DFT results

formula, case, functional, Si-H Wiberg bond order (bond to the leaving group), intrinsic atomic orbital charge on the central Si [e], intrinsic atomic orbital charge on the leaving H [e], Si-F Wiberg bond order (forming bond)
the first transition state in the aqueous cleavage of the Si-H bond of SiH(SiH3)(OH)-H (a cluster model of silicon) by HF, "3 further explicit waters, etchant at 1 mol/L, associative path; at this point: Si-F forms and 2 H transfers", ωB97M-V/SMD//B3LYP-D4, 0.91, 0.89, -0.18, 0.29